First-principles data

TaSn<sub>3</sub>S<sub>7</sub>Te (P3m1) | HSE06+D3(BJ) | electronic DOS in a window of about ±0.4 eV centered on the Fermi energy 0.253 states/eV per atom
MnGeSe<sub>4</sub> (P2/m), spins ferromagnetic | rev-vdW-DF2 | electronic DOS in a window of about ±0.4 eV centered on the Fermi energy 0.457 states/eV per atom | spin polarization near the Fermi level -10.23 % | largest atomic spin magnetic moment 2.688 μB